Q: What does DFT-r2SCAN give for neutral platinum on the lanthanum site in intermetallic La2Pt4AuSn3 in P-4m2, No. 115 (30-atom cell)?
A: The density of states N(E) averaged over approximately E_F ± 0.4 eV is 0.528 states/eV per atom.

Q: What does DFT-PBEsol give for niobium substituting for titanium in L12 TiPt3 in Pm-3m, No. 221 (1 in 8)?
A: The density of states N(E) averaged over approximately E_F ± 0.4 eV is 0.916 states/eV per atom.

Q: What does r2SCAN+SOC give for Hf4SiN3 in P63/mmc?
A: The density of states N(E) averaged over approximately E_F ± 0.4 eV is 0.357 states/eV per atom.

Task: estimate the DFT-HSE06 result for ruthenium substituting for iridium in intermetallic Sc2Ir in Fd-3m, No. 227 (1 in 8).
Answer: density of states N(E) averaged over approximately E_F ± 0.4 eV 0.658 states/eV per atom

Q: What does DFT-r2SCAN give for neutral antimony on the nickel site (site 4 of 4) in Ni9Si2Sb in P4/mmm, No. 123 (48-atom cell)?
A: The density of states N(E) averaged over approximately E_F ± 0.4 eV is 0.620 states/eV per atom.

Q: What does r2SCAN+SOC give for Cu substituting for Pt in SrPtAl6 in P4/mmm (1 in 4)?
A: The density of states N(E) averaged over approximately E_F ± 0.4 eV is 0.263 states/eV per atom.

Q: What does DFT (LDA) give for a neutral vacant rhodium site in intermetallic Ca2RhZn3 in R-3m, No. 166 (24-atom cell)?
A: The density of states N(E) averaged over approximately E_F ± 0.4 eV is 0.575 states/eV per atom.

Q: What does DFT-PBEsol give for intermetallic Sc3Pd2NiSn3 in P-62m, No. 189?
A: The density of states N(E) averaged over approximately E_F ± 0.4 eV is 0.386 states/eV per atom.

Task: estimate the BEEF-vdW result for a neutral vacant silicon site (next to 1 Nb, 4 Si, 5 Ti and 2 Zr) in zirconium niobium titanium silicide ZrNbTi6Si8 in P2/m, No. 10 (32-atom cell).
Answer: density of states N(E) averaged over approximately E_F ± 0.4 eV 0.670 states/eV per atom

Task: estimate the DFT-PBEsol result for a neutral vacant scandium site (14-fold site) in intermetallic Sc2NiAl in Pmm2, No. 25 (32-atom cell).
Answer: density of states N(E) averaged over approximately E_F ± 0.4 eV 0.687 states/eV per atom

Q: What does r2SCAN+D3(BJ) give for neutral tellurium on the sulfur site (site 3 of 4) in Pt5S4Se3Te3 in P3m1, No. 156 (45-atom cell)?
A: The density of states N(E) averaged over approximately E_F ± 0.4 eV is 0.254 states/eV per atom.

Task: estimate the DFT-HSE06 result for a neutral vacant titanium site (5-fold site) in titanium arsenide Ti5As3 in P63/mcm, No. 193 (32-atom cell).
Answer: density of states N(E) averaged over approximately E_F ± 0.4 eV 0.525 states/eV per atom